Computed values

DFT-r2SCAN run on Ge3 Pb1 Se4, sheet (remark: doubtful: it includes the strain energy of another functional's geometry) finished: mixing energy relative to isostructural GeSe and PbSe sheets = 13.91 meV atom⁻¹